Crystal; Space group; Case; Theory; Remark; Result; observed
α-KBH4; F-43m; -; DFT (r2SCAN); -; average electron effective mass 0.65 m_e; -
WMo2S6; P3m1; -; PBE+D3(BJ); -; "unit cell dimension a 3.154 Å; lattice parameter c 18.01 Å; ρ 6.081 g/cm3; average nearest-neighbour interatomic distance 2.402 Å; shortest W–neighbor distance in the first coordination shell 2.406 Å; longest W–neighbour distance in the first coordination sphere 2.407 Å"; -
Fe2Ni; C2/m; biaxial ε_∥ = +1%, (001) plane; DFT-PBEsol; -; "unit cell dimension a 13.06 Å; unit-cell edge length b 2.472 Å; lattice parameter c 4.310 Å; ρ 8.617 g/cm3; average nearest-neighbour interatomic distance 2.470 Å; shortest Fe–neighbor distance in the first coordination shell 2.465 Å"; -
Ni3Ag3Al2; Pmm2; biaxial ε_∥ = +1%, (001) plane; DFT-PBE; -; volume 14.3 Å³ per atom; -
GeSiO4; P21/c; uniaxial strain ε = +1.5% along [001]; DFT (r2SCAN); -; volume 8.6 Å³ per atom; -
HfZr2Nb2N5; I4mm; at 10 GPa; MS2; -; volume 11.0 Å³ per atom; -
zinc-blende ZnO; -; -; hybrid DFT (HSE06); -; calculated energy gap 2.37 eV; band gap = 3.27 eV (zinc blende)
Hf3ZrO8; P-1; -; DFT-PBE; -; volume 11.4 Å³ per atom; -
VSe2; -; sheet; HSEsol; -; largest atomic spin magnetic moment 1.364 Bohr magnetons; -
BaZnAsF; P4/nmm; -; SCAN; doubtful: it includes the strain energy of another functional's geometry; formation energy from the elements -2.06 eV/atom; -
TaVSi4; P2; -; DFT (r2SCAN); -; electronic density of states near the Fermi level (within about 0.4 eV) 0.356 states/eV per atom; -
cubic Ag2O; Pn-3m; -; HSE06+D3(BJ); -; calculated energy gap 1.18 eV; band gap = 1.2 eV
B32 NaTl; -; biaxial ε_∥ = +3%, (110) plane; optB86b-vdW; -; "electronic density of states near the Fermi level (within about 0.2 eV) 0.398 states/eV per atom; Fermi velocity averaged over the Fermi surface 6.469 10⁵ m/s; E_strained − E_unstrained 4.965 meV per atom; avg. in-plane stress (+ = tension) 1.037 GPa"; -
W2S3Se; Pmm2; -; PBE+D3(BJ); -; volume 18.0 Å³ per atom; -
ZrNi2; Fd-3m; pressurized to 1.5 GPa; AM05; -; electronic density of states near the Fermi level (within about 0.2 eV) 1.021 states/eV per atom; -
Nb2O5; Pbam; uniaxial strain ε = -0.5% along [010]; DFT (r2SCAN); doubtful; average electron effective mass 1.06 m_e; unstrained Nb2O5 (phase not stated): electron mass = 3 m_e (density-of-states)